Simulation summary

Task: estimate the r2SCAN ΔSCF on r2SCAN+rVV10 geometries result for a surface Ni atom (bonded to 5 Si, and to Ta of the adsorbate; 0.2 Å below the adsorbate-free surface's top heavy atom) beside reacted TaCl5 (split into Cl3Ta (on Ni and Si) and 2 × Cl (on Si)) on bare NiSi (010) substrate (Pnma axes, b < a, c) (surface coverage 0.89 nm⁻²) (remark: its lab check passed, but had no case like this; the thin slab distorts; the surface is metastable, as it has a lower form; its calibration, in a metal, may not carry over; other products may be lower).
Answer: Fermi-referenced Ni 2p3/2 XPS binding energy calibrated to a single measured peak 853.61 eV